Simulation summary

Q: What does LDA on r2SCAN+rVV10 geometries give for a vacuum-separated Hf0.5Zr0.5O2 (-111) slab containing 6 cation layers and constructed from the monoclinic structure (space group P21/c) (Hf and Zr in alternate planes, bare, doped with 1 Zn for Hf and 1 O vacancy per 44 Å² cell, dopants in the middle layers) (remark: not checked against measurements)?
A: The Zn solution energy with wurtzite ZnO as source and monoclinic HfO2 as sink is 2.328 eV per Zn and the abs. change in face-to-face E_vac offset (doped vs. undoped) is 0.46 eV.